[PBE] Hf2V (P-3m1), +2% biaxial strain in the (0001) plane: relative change in the (0001) interplanar spacing = -1.698 %
[GW (G0W0 from PBE)] WO3 (P4/nmm), +2.25% uniaxial strain along [001]: calculated lowest direct bandgap = 1.175 eV [observed: unstrained WO3 (P21/c): smallest direct gap 3.5 eV (direct optical gap, photoelectrochemical)]
[PBEsol] Mg2CoRhNi4C2 (I4/mmm): cell volume per atom = 11.0 Å³/atom
[PBE] In4Sb3As (P-43m): bulk modulus = 39 GPa
[PBEsol] HFeSe2 (Pnnm), +2.4% biaxial strain in the (001) plane, other dimensions held: net magnetization = 0.23 μ_B/atom
[rSCAN] InGa5Al2Sb8 (Cm) (remark: doubtful: it includes the strain energy of another functional's geometry): heat of formation = -0.22 eV per atom
[PET-OMAD-S+D3(BJ) (machine-learned potential)] sinoite (Si2N2O), -3.6% biaxial strain in the (010) plane (remark: without LO-TO splitting): highest optical phonon frequency at Γ = 1089 1/cm
[PBEsol] CuAl3 (P4/mmm): mean density of states in a window of roughly ±0.2 eV centred on E_F = 0.296 states/eV per atom, mean Fermi velocity ⟨v_F⟩ = 11.09 10⁵ m/s